- β-yttrium trifluoride, point defect Cu_Y: HSE06 (remark: this charge state isn't settled) distance from the Cu atom to its nearest neighbour, F (charge +4) 1.87 Å, displacement of the Cu atom from the lattice site (charge +4) 0.79 Å, distance from the Cu atom to its nearest neighbour, F (charge +1) 1.83 Å, displacement of the Cu atom from the lattice site (charge +1) 0.61 Å, distance from the Cu atom to its nearest neighbour, F (charge 0) 1.84 Å, displacement of the Cu atom from the lattice site (charge 0) 0.56 Å